Computed values

tetragonal PtMgBa (P4/nmm, tetragonal) / r2SCAN / average volume per atom: 27.2 Å³/atom
orthorhombic Al₄NiHo (Cmcm, orthorhombic) / r2SCAN / imaginary part of the interband dielectric function at 0.5 eV: 55 / imaginary part of the interband dielectric function at 0.75 eV: 44 / imaginary part of the interband dielectric function at 1 eV: 33 / imaginary part of the interband dielectric function at 1.25 eV: 32 / imaginary part of the interband dielectric function at 1.5 eV: 31 / imaginary part of the interband dielectric function at 2 eV: 24